- amorphous InZnO_x (In/Zn = 1/2), Zn atom (bonded to 5 O; 3.51 Å from the defect) at interstitial H (charge +1; as a hydroxyl; nearest metals Zn at 2.5 Å, In at 2.5 Å, In at 2.7 Å, In at 2.7 Å and In at 2.8 Å): r²SCAN (remark: such values missed their lab check; a learned potential made the glass) QCC C_Q for Zn-67 7.6 MHz, quadrupolar asymmetry parameter η_Q 0.53
- the gas-phase dissociative electron attachment e⁻ + TaF(OH) → Ta(OH)⁻ + F: B2GP-PLYP-D3(BJ)//ωB97X-D3(BJ) (remark: not checked against measurements; a ground state's spin is unsure) thermochemical threshold at 0 K 6.31 eV
- (2,4-dimethylpentadienyl)(ethylcyclopentadienyl)ruthenium adsorbed on Ru(0001), with a full layer of H in fcc hollows, coverage 0.99 per nm², intact: vdW-DF2 (remark: not checked against measurements) E_ad (negative values indicate attraction to the surface) -0.84 eV
- monoclinic ZrO2 (space group P21/c), Sn on Zr's site, in its lowest form at each charge: r²SCAN (remark: not checked against measurements) lowest eigenvalue of the elastic dipole tensor in charge state -2, with the Fermi level at the VBM (positive for lattice expansion) 12.4 eV, second-largest principal value of the elastic dipole tensor P_ij at q = -2 with the Fermi level at the valence band edge (positive sign for expansion) 15.5 eV, largest principal value of the elastic dipole tensor in charge state -2 with the Fermi level at the VBM (positive for lattice expansion) 23.6 eV
- amorphous InGaO_x (In/Ga = 1/1), O atom (neighbours Ga at 1.93 Å (which has 4 O), Ga at 1.98 Å (5 O), In at 2.26 Å (5 O), In at 2.39 Å (4 O); 4.22 Å from the defect) at an O vacancy holding one H (charge 0; as H on metal; the missing O was bonded to 2 In and 1 Ga; nearest metals Ga at 1.8 Å, In at 2.3 Å, In at 2.6 Å, In at 3.7 Å and In at 3.7 Å): r²SCAN (remark: not checked against measurements; a learned potential made the glass; it may ionize in a larger cell; this form is never the stable one in HSE06) A_iso(¹⁷O) -103 MHz, ¹⁷O hyperfine principal value (smallest in magnitude) -93.0 MHz, principal value of A(¹⁷O) with the second-largest magnitude -93.0 MHz, ¹⁷O hyperfine principal value (largest in magnitude) -121 MHz
- SiH₃SiHSiH₃* → SiH₃SiH* + SiH₃* over the Si-terminated (011) facet of PtSi (b < a < c): rev-vdW-DF2 (remark: this method missed its lab check; an earlier saddle may be higher) activation barrier relative to the adsorbed reactant 0.68 eV
- zinc-blende gallium monophosphide (space group F-43m, No. 216), As interstitial: HSE (remark: a lower state may be missing; this method missed its lab check) charge-state transition level (0/−) referenced to the VBM 1.35 eV, charge-state transition level (0/−) under the CBM 0.91 eV
- amorphous InGaZnO_x (In/Ga/Zn molar ratio 1/1/4), O atom (neighbours Ga at 1.83 Å (which has 4 O), Zn at 2.00 Å (4 O), Ga at 2.07 Å (5 O), Zn at 2.07 Å (5 O)), defect-free melt-quenched model 2, after rearrangement to a lower-energy configuration, 1 eV broadening, energies calibrated against the measured peak of ZnO: r2SCAN with half a core hole (remark: not checked against measurements; a learned potential made the glass) O K-edge XANES peak height (absolute cross section, peak 1 of 3) 1.13 Mb, cross section at the 2nd of 3 maxima in the O K-edge NEXAFS 0.98 Mb, peak absorption cross section σ_peak at the oxygen K edge (3rd peak out of 3) 0.50 Mb
- T-phase (P4mm) PbTiO₃ (001) layer between two grounded Pt (001) contacts, 13 cation planes thick, ending in TiO2, fcc Pt strained to fit the film, abrupt single-domain model: r2SCAN+rVV10 (remark: not checked against measurements; a band edge is near the Fermi level in r2SCAN+rVV10, so carriers may spill into the film) out-of-plane electric field E_z inside the film (negative if antiparallel to P) -2.2 MV/cm
- gas-phase dissociation GeEt2Cl2 → GeEtCl2 + C2H5: B2GP-PLYP-D3(BJ)//ωB97X-D3(BJ) (remark: not checked against measurements) ΔE_diss(0 K) 3.21 eV
- hexagonal boron nitride, vanadium substituting for B: HSE (remark: a charge may not be stable; this method missed its lab check) highest stable charge state 2 e
- the reaction CH2C* → CH2* + C* on Si-terminated TaSi2(10-12): harmonic transition-state theory on optB88-vdW//rev-vdW-DF2 (remark: the same calculation in rev-vdW-DF2 missed its lab check on barriers; the surface itself rearranges) common logarithm of the rate constant of the back reaction in s⁻¹ per site, at 300 °C and unit coverages 7.6
- oxygen vacancy in amorphous indium–gallium–zinc oxide (In:Ga:Zn atomic ratio 1:4:1), S5 (174-atom structural model): HISS (remark: a learned potential made the glass; not checked against measurements) trap depth below E_C of the (+2/0) level, with the energetically preferred site taken for each charge 0.42 eV
- delta′-niobium(III) nitride, at the r2SCAN equilibrium geometry: HSE v_F (Fermi-surface average) 5.34 ×10⁵ m/s
- β-Si3N4(0001) with 6.0 NH2 and 6.0 NH per nm², etch step (*N)2(*NH)SiF + H2(g) → (*N)2SiHF···*NH2 (H2 adding across the Si-N back bond (to *NH)), 1.50 nm² cell: r2SCAN+rVV10 zero-point correction to the activation barrier from the adsorbed state 0.04 eV, ZPVE correction to the saddle-point energy relative to isolated reactants 0.10 eV, change in zero-point energy on adsorption, before reaction 0.06 eV, zero-point correction to ΔE_r, infinitely separated reactants to product 0.27 eV
- reactant-side complex on the gas-phase pathway from HfCl₄ + cyclo[OSiH₂OSiH₂OSiH₂OSiH₂] to Hf(OSiH₂OSiH₂OSiH₂OSiH₂Cl)Cl₃, singlet; second reactant: a molecular model of a siloxane ring of four Si; surface modeled: silica: ωB97X-D3(BJ) S_rel (298 K, 1 bar, separated reactants as zero) -179.0 J/(mol K), sum of Hirshfeld atomic charges Σq over the fragment from reactant 1 -0.07 e
- tetragonal Al₃Nb (niobium trialuminide) (space group I4/mmm, No. 139), Cu substituting for Nb, tetragonal D0_22-ordered, space group I4/mmm (No. 139): LAK + defect scattering theory (remark: not checked against measurements; only the initial slope, as a whole at.% may add far less; may not be converged with the cell's size) direction-averaged residual resistivity per atomic percent in the dilute limit 105 μΩ cm per at.%
- α-cristobalite SiO₂(101) with a single-silanol density of 4.9 nm⁻², band of the antisymmetric deformation of CH3 bonded to N (mixed with the antisymmetric deformation of CH3 bonded to C; 4 modes per cell) at the reacting site after the step O-H* + Mo(NtBu)2(NMe2)2 → O-Mo(NtBu)2(NMe2)* + HNMe2, in-plane cell area of 1.6 nm²: r2SCAN+rVV10 (remark: not checked against measurements; the product may have lower forms) integrated IR absorption intensity per cell, polarised along the surface normal 8.7 km/mol
- the reaction Mo((CH3)3CN)2(N(CH3)2)2* → Mo((CH3)3CN)(N(CH3)2)2* + (CH3)3CN* on Mo(110) precovered with 9.1 NH per nm², 1.75 nm² cell: rev-vdW-DF2 (remark: the layer rearranges into a higher form than its reference, and a lower one may exist) transition-state Mo–N bond length for the bond being broken 3.35 Å, magnitude of the TS imaginary frequency with the slab atoms held fixed 85 cm-1, Bader charge on the adsorbate in the transition state (net) -1.61 e, E_ZPE(TS) − E_ZPE(IS) 0.14 eV
- cubic AlSb (aluminium antimonide) (space group F-43m, No. 216), Mg substituting for Al: r2SCAN+rVV10 with HSE06 band edges (remark: this method missed its lab check) highest stable charge state 0.00 e, lowest thermodynamically stable charge state -1 e
- amorphous HfO₂ with 6.7 OH/nm², WCl5 adsorbed, A = 1.19 nm² per cell: rev-vdW-DF2//r2SCAN+rVV10 (remark: not checked against measurements; includes a rearrangement of the surface; one patch of a glass that a learned potential made) non-dissociative adsorption energy (negative if bound) -2.57 eV
- gas-phase reaction Hf(NHMe)(OMe)3 → HfH(OMe)3 + HN=CH2: PBE0-D3(BJ) (remark: not checked against measurements; the saddle lies below the separated products) one-step enthalpic barrier at 298 K 183.6 kJ/mol, one-step entropy change on activation at 298 K and 1 bar -28 J/(mol K)
- cassiterite (tin(IV) oxide), vanadium substituting for Sn, charge state +1, free-carrier scattering neglected, defect concentration 1 × 10²⁰ cm⁻³: r2SCAN + T-matrix and Boltzmann transport (remark: this method missed its lab check on dopants that give free carriers; the defect's scattering is probably a little low; the change in the bonds probably reaches beyond the atoms calculated) mean phonon relaxation rate due to defect scattering at 1.5 THz 0.78 ns⁻¹, mean phonon relaxation rate due to defect scattering at 2 THz 20 ns⁻¹, mean phonon relaxation rate due to defect scattering at 3 THz 33 ns⁻¹, mean phonon relaxation rate due to defect scattering at 4 THz 52 ns⁻¹, mean phonon relaxation rate due to defect scattering at 6 THz 61 ns⁻¹, mean phonon relaxation rate due to defect scattering at 8 THz 120 ns⁻¹
- amorphous InGaZnO4 of low density (5.24 g/cm³), O atom (bonded to 3 In and 1 Ga; to 2 In and 1 Ga without the defect; 2.66 Å from the defect) at an O vacancy holding two H (charge +2; as one H on metal and a hydroxyl; the missing O was bonded to 2 In and 1 Ga; nearest metals Ga at 1.8 Å, In at 2.3 Å, In at 2.4 Å, Ga at 3.2 Å and In at 3.4 Å): HSE06 on r2SCAN geometries (remark: such values missed their lab check; a learned potential made the glass; the sign means little, as η is near 1) ¹⁷O quadrupolar coupling constant C_Q 2.90 MHz